- KNiPS₄ in P4₂/mnm, #136: PBE (remark: doubtful) mh* (harmonic average over directions) 4.488 m₀